Calculations on monoclinic La6As2SbBiP2 (C2/m, No. 12) with BEEF-vdW (remark: doubtful: it includes the strain energy of another functional's geometry) yield a mixing enthalpy with respect to C2/m La6As2SbBi3 and C2/m La6As2SbP3 of 39.93 meV/atom.